Calculated properties

## amorphous indium gallium zinc oxide with an atomic ratio of In:Ga:Zn = 1:3:2, O atom (bonded to 1 In, 1 Ga and 1 Zn at 1.82 to 2.08 Å), no defects, quench #5
HSE06 on r2SCAN geometries results
remark: such values missed their lab check; a learned potential made the glass
electric quadrupole coupling constant C_Q of the O-17 nucleus: 5.81 MHz

## amorphous InGaZnO4 of low density (5.24 g/cm³), In atom (neighbours O at 2.09, 2.10, 2.10, 2.14 and 2.23 Å; nearest metal Zn at 2.93 Å; 3.35 Å from the defect) at interstitial H (charge 0; as H on metal; nearest metals Zn at 1.8 Å, Ga at 3.1 Å, Zn at 3.2 Å, In at 3.2 Å and In at 3.3 Å)
r²SCAN results
remark: a learned potential made the glass; this form is never the stable one in HSE06
site-projected s spin magnetisation (PAW sphere): -0.001 electrons
n$_p$↑ − n$_p$↓ within the atomic PAW sphere: -0.001 electrons
d spin density integrated over the atom's PAW sphere: 0.000 electrons

## phosphorus-doped germanium (Fd-3m) with a substitutional dopant concentration of 8.1×10²⁰ cm⁻³ (1.85 at.%), periodically repeated neutral dopants, lattice constants fixed at the undoped r2SCAN values, no SOC, L-point conduction band edge
HSE06 on r2SCAN geometries results
remark: not checked against measurements
shift with doping of the lowest-lying state of the split conduction band minimum (CBM): -0.176 eV
spectral weight of the lowest CBM-derived level: 89 %
energy of the second-lowest split conduction-band-edge level in the doped crystal relative to the undoped edge: 0.477 eV
unfolding weight of the second CBM sublevel in order of increasing energy: 10 %

## single Ir adatom on suspended graphene with one C vacancy, biaxially stretched by 6%
HSE06+rVV10 on r2SCAN+rVV10 geometries results
remark: not checked against measurements; leaving the opening costs more
through-sheet diffusion barrier from where the atom lands: 1.20 eV

## SiCl$_3$I(a) → SiCl$_3$(a) + I(a) on NiSi(111)-Ni/Si
harmonic transition-state theory on rev-vdW-DF2 results
remark: this method missed its lab check on barriers
base-10 logarithm of the forward reaction rate constant in s⁻¹ at 200 °C: 8.0
base-10 logarithm of the forward reaction rate constant in s⁻¹ at 300 °C: 8.8
base-10 logarithm of the forward reaction rate constant in s⁻¹ at 400 °C: 9.4
log10 of the backward rate constant in site⁻¹ s⁻¹ at 300 °C and unit coverages: -5.5
log10 of the reactive sticking coefficient at 300 °C: -3.3

## tetragonal P42/nmc ZrO$_2$ with V substituting 12.5% of the cation sites and N substituting 6.25% of the anion sites, zero pressure, one Zr$_{28}$V$_4$O$_{60}$N$_4$ SQS
r²SCAN results
remark: the same calculation in r2SCAN+rVV10 missed its lab check; the tetragonal cell is distorted, and is tetragonal only on average
average low-frequency dielectric constant at constant strain: 37.4
minimum principal static dielectric constant (clamped, constant strain): 20.2
intermediate principal clamped static permittivity ε^S: 40.9
highest principal static k value at fixed strain: 51.0

## CH$_3$-terminated Si(111) (one CH$_3$ per top-layer Si), etch step (*Si)3Si(CH3) + H2O(g) + H2O(g) → (*Si)2Si(CH3)(OH) + *SiH + H2O(g) (H2O breaking the Si-Si back bond, with a second H2O as the proton's relay), cell area 1.15 nm²
r2SCAN+rVV10 results
remark: the saddle covers only a later part of the step
change in outward dipole moment per cell from the initial surface to the transition state: 0.20 e Å

## Al(CH$_3$)$_2$BrCl* → Al(CH$_3$)$_2$Br* + Cl* on the Al-terminated Al$_3$Ta(110) surface
optB88-vdW//rev-vdW-DF2 results
remark: this method puts whole depositions too far uphill
Δ$_r$E for separately adsorbed species: -0.08 eV

## surface reaction CCCC_ads → CCC_ads + C$_{ads}$ at the Al-terminated (100) surface of RuAl
rev-vdW-DF2 results
remark: not checked against measurements
Δ$_r$E for separately adsorbed species: 1.13 eV

## BNi$_2$ (I4/mcm, no. 140), (001) single crystal, transport along [100], fully diffuse surface scattering (p = 0)
r2SCAN + a Boltzmann size-effect model results
remark: not checked against measurements; its bulk resistivity comes from a calculation that missed its lab check
295 K resistivity of a square nanowire, 5 nm × 5 nm cross-section: 21.0 micro-ohm cm
295 K resistivity of a square nanowire, 10 nm × 10 nm cross-section: 15.5 micro-ohm cm
295 K resistivity of a square nanowire, 20 nm × 20 nm cross-section: 12.6 micro-ohm cm

## reaction PH$_2$(a) → PH(a) + H(a) on δ-Ni$_2$Si(100), Ni termination, b < a < c axis convention
harmonic transition-state theory on RPBE//rev-vdW-DF2 results
base-10 logarithm of the forward reaction rate constant in s⁻¹ at 200 °C: 8.2
base-10 logarithm of the forward reaction rate constant in s⁻¹ at 300 °C: 9.1
base-10 logarithm of the forward reaction rate constant in s⁻¹ at 400 °C: 9.7
log10 of the backward rate constant in site⁻¹ s⁻¹ at 300 °C and unit coverages: 10.2

## gas-phase dissociative ionization e⁻ + BCl3(NCMe) → BCl2(NCMe)⁺ + Cl + 2 e⁻, NCMe: acetonitrile
CCSD(T)//ωB97X-D3(BJ) results
remark: not checked against measurements
0 K thermochemical threshold energy: 10.05 eV